{"formula": "Y4Ru3Zn", "sg": "P4/mmm", "xc": "DFT-r2SCAN", "mean Bader basin volume (Y) [Å³]": 15.0, "mean Bader basin volume (Ru) [Å³]": 26.5, "mean Bader basin volume (Zn) [Å³]": 21.9}
{"formula": "La6Ru3Au", "sg": "P2_1/m, #11", "xc": "DFT-r2SCAN", "mean Bader basin volume (La) [Å³]": 26.3, "mean Bader basin volume (Ru) [Å³]": 31.5, "mean Bader basin volume (Au) [Å³]": 36.2}
{"formula": "C11H17ClO3Pd", "sg": "P-1, #2", "xc": "r2SCAN+rVV10", "mean Bader basin volume (Pd) [Å³]": 21.1, "mean Bader basin volume (H) [Å³]": 6.6, "mean Bader basin volume (C) [Å³]": 8.4, "mean Bader basin volume (O) [Å³]": 16.8, "mean Bader basin volume (Cl) [Å³]": 30.1}
{"formula": "Sr3Cu2Cd2P4", "sg": "P-3m1, #164", "xc": "DFT-r2SCAN", "mean Bader basin volume (Sr) [Å³]": 18.5, "mean Bader basin volume (Cu) [Å³]": 17.5, "mean Bader basin volume (Cd) [Å³]": 20.0, "mean Bader basin volume (P) [Å³]": 28.2}
{"formula": "Mg6Ag2Zn", "sg": "Immm, #71", "xc": "DFT-r2SCAN", "mean Bader basin volume (Mg) [Å³]": 9.1, "mean Bader basin volume (Ag) [Å³]": 41.4, "mean Bader basin volume (Zn) [Å³]": 43.8}
{"formula": "Fr2LiMnH6", "sg": "P-3m1, #164", "xc": "DFT-r2SCAN", "mean Bader basin volume (Fr) [Å³]": 42.7, "mean Bader basin volume (Li) [Å³]": 3.5, "mean Bader basin volume (Mn) [Å³]": 11.4, "mean Bader basin volume (H) [Å³]": 11.9}
{"formula": "SrAg8In4", "sg": "I4/mmm, #139", "xc": "DFT-r2SCAN", "mean Bader basin volume (Sr) [Å³]": 19.8, "mean Bader basin volume (Ag) [Å³]": 21.3, "mean Bader basin volume (In) [Å³]": 20.4}
{"formula": "BiMnGeO5", "sg": "C2/c", "xc": "r2SCAN+U", "mean Bader basin volume (Bi) [Å³]": 17.5, "mean Bader basin volume (Mn) [Å³]": 8.2, "mean Bader basin volume (Ge) [Å³]": 7.8, "mean Bader basin volume (O) [Å³]": 13.4}
{"formula": "SrCa2", "sg": "Immm, #71", "xc": "DFT-r2SCAN", "mean Bader basin volume (Sr) [Å³]": 35.0, "mean Bader basin volume (Ca) [Å³]": 53.3}
{"formula": "Na5Np3O12", "sg": "P-62m, #189", "xc": "r2SCAN+U", "mean Bader basin volume (Na) [Å³]": 8.4, "mean Bader basin volume (Np) [Å³]": 14.4, "mean Bader basin volume (O) [Å³]": 15.7}
{"formula": "Rb2Bi2Ga2O7", "sg": "P-3m1", "xc": "DFT-r2SCAN", "mean Bader basin volume (Rb) [Å³]": 26.0, "mean Bader basin volume (Bi) [Å³]": 29.4, "mean Bader basin volume (Ga) [Å³]": 9.3, "mean Bader basin volume (O) [Å³]": 17.8}
{"formula": "Mg2Pd3Al", "sg": "Cmmm", "xc": "DFT-r2SCAN", "mean Bader basin volume (Mg) [Å³]": 5.5, "mean Bader basin volume (Pd) [Å³]": 24.4, "mean Bader basin volume (Al) [Å³]": 7.2}
{"formula": "La6MnTe2", "sg": "P-62m, #189", "xc": "r2SCAN+rVV10", "mean Bader basin volume (La) [Å³]": 29.7, "mean Bader basin volume (Mn) [Å³]": 30.4, "mean Bader basin volume (Te) [Å³]": 39.0}
{"formula": "CsV2O5", "sg": "P2_1/c, #14", "xc": "r2SCAN+U", "mean Bader basin volume (Cs) [Å³]": 36.7, "mean Bader basin volume (V) [Å³]": 7.7, "mean Bader basin volume (O) [Å³]": 17.0}
{"formula": "Ca4SnS5", "sg": "I4, #79", "xc": "DFT-r2SCAN", "mean Bader basin volume (Ca) [Å³]": 13.4, "mean Bader basin volume (Sn) [Å³]": 22.2, "mean Bader basin volume (S) [Å³]": 32.0}
{"formula": "La5Mg4Al4", "sg": "I4/m, #87", "xc": "DFT-r2SCAN", "mean Bader basin volume (La) [Å³]": 29.4, "mean Bader basin volume (Mg) [Å³]": 10.9, "mean Bader basin volume (Al) [Å³]": 43.1}